Calculated properties

HSE12s run on 1T-TiSe₂ (space group P3̄m1, no. 164), -2.4% [11̄00] uniaxial strain finished: electronic density of states near the Fermi level (within about 0.2 eV) = 0.116 states/eV per atom
DFT-LDA run on Al2 Au3 Zn1 (space group P4/mmm, no. 123), in the unit cell of Ni₃ZnAl₂ finished: electronic density of states near the Fermi level (within about 0.2 eV) = 0.181 states/eV per atom
PBEsol+SOC run on Ga1 Sn1 Sr2 (space group Amm2, no. 38) finished: electronic density of states near the Fermi level (within about 0.2 eV) = 0.417 states/eV per atom, ⟨v_F⟩ = 3.456 10⁵ m/s
DFT (PBEsol) run on Mg1 Ru4 Zr1 (space group F4̄3m, no. 216), biaxially strained by +3% in the (001) plane finished: electronic density of states near the Fermi level (within about 0.2 eV) = 1.111 states/eV per atom, elastic strain energy = 13.10 meV/atom, avg. in-plane stress (+ = tension) = 4.705 GPa
r2SCAN meta-GGA run on C1 Ge3 Si2 Sn2 (space group Amm2, no. 38), external pressure of 4 GPa finished: electronic density of states near the Fermi level (within about 0.2 eV) = 0.106 states/eV per atom
r2SCAN+D3(BJ) run on 1T-VSe₂, uniaxially strained by +2% along [0001], zero transverse strain finished: electronic density of states near the Fermi level (within about 0.2 eV) = 0.515 states/eV per atom, ⟨v_F⟩ = 1.752 10⁵ m/s, spin polarization around the Fermi energy = 84.37 %, maximum site-projected spin moment = 1.308 μ_B, elastic strain energy = 0.952 meV/atom, σ_uniaxial (tensile > 0) = 0.711 GPa
r2SCAN+rVV10 run on Sc2AlGa (space group P4/mmm) finished: electronic density of states near the Fermi level (within about 0.2 eV) = 0.392 states/eV per atom, ⟨v_F⟩ = 4.342 10⁵ m/s
HSE06 hybrid DFT run on Mo1 Ru2 (space group C2/c, no. 15) finished: electronic density of states near the Fermi level (within about 0.2 eV) = 0.625 states/eV per atom
HSE06 hybrid DFT run on Au1 Ni2 (space group Fd3̄m, no. 227) finished: electronic density of states near the Fermi level (within about 0.2 eV) = 0.660 states/eV per atom
DFT (PBEsol) run on Nb4AlSiN2 (space group P-6m2) finished: electronic density of states near the Fermi level (within about 0.2 eV) = 0.377 states/eV per atom, polycrystalline shear modulus in the Voigt-Reuss-Hill approximation = 95.31 GPa, isotropic Young's modulus in the Voigt–Reuss–Hill (VRH) scheme = 249.0 GPa, elastic tensor component C11 = 290.7 GPa, elastic tensor component C12 = 148.0 GPa, elastic tensor component C13 = 181.4 GPa
DFT-LDA run on BaSrPtGa (space group R3m), at 2 GPa finished: electronic density of states near the Fermi level (within about 0.2 eV) = 0.910 states/eV per atom, ⟨v_F⟩ = 3.014 10⁵ m/s
HISS run on Mg1 Pt2 Y1 (space group Fm3̄m, no. 225) finished: electronic density of states near the Fermi level (within about 0.2 eV) = 0.409 states/eV per atom, ⟨v_F⟩ = 9.540 10⁵ m/s